DFT results

harmonic transition-state theory on optB88-vdW//rev-vdW-DF2 predicts that the reaction Ru(chd)(CO)3* + O* → Ru(chd)(CO)2* + CO2* on Ru(0001) (chd: 1,3-cyclohexadiene) (remark: the same calculation in rev-vdW-DF2 missed its lab check on barriers; only an estimate, as no saddle converged) has a 200 °C forward rate constant per site at unit coverages, log10(k/s⁻¹) of -0.3, a 300 °C forward rate constant per site at unit coverages, log10(k/s⁻¹) of 2.4, a 400 °C forward rate constant per site at unit coverages, log10(k/s⁻¹) of 4.3 and a log10 of the reverse rate constant in s⁻¹ at 300 °C, per site at unit coverages of 8.8. harmonic transition-state theory on RPBE//rev-vdW-DF2 gives c-C5H5(a) + O(a) → c-[CCHCHCHCH](a) + OH(a) on Mo(111) (remark: the barrier may be far too high, as the path may not begin at the reactant's lowest pose) a 200 °C forward rate constant per site at unit coverages, log10(k/s⁻¹) of 2.0, a 300 °C forward rate constant per site at unit coverages, log10(k/s⁻¹) of 3.9, a 400 °C forward rate constant per site at unit coverages, log10(k/s⁻¹) of 5.2 and a log10 of the reverse rate constant in s⁻¹ at 300 °C, per site at unit coverages of 7.8. r²SCAN on r²SCAN+rVV10 geometries predicts that a free-standing (0001) film of 6 cation layers cut from wurtzite (P63mc) AlN (2×2 cell, with 3 × (F⁻ added on the positive face and H⁺ added on the negative face) per 33 Å² cell) (remark: not checked against measurements) has a surface energy σ (mean of both faces, relative to the crystal and free HF at 0 K) of -0.10 J m-2, an energy relative to bulk wurtzite (P63mc) and isolated HF at 0 K of -18.0 meV per cation and an adsorption energy ΔE_ads of HF on the bare slab, normalized per pair of surface charges added (negative if stabilizing) of -5.457 eV. LAK on r²SCAN geometries gives an O atom (bonded to 3 In and 1 Zn; 2.82 Å from the defect) at an O vacancy holding two H (charge +2; as one H on metal and a hydroxyl; the missing O was bonded to 3 In; nearest metals In at 2.1 Å, In at 2.1 Å, In at 2.3 Å, In at 3.4 Å and In at 3.6 Å) in In-Zn-O in the amorphous phase (In:Zn at. ratio 5:1) (remark: such values missed their lab check; a learned potential made the glass; includes a lasting rearrangement of the glass) a ¹⁷O C_Q of 2.82 MHz.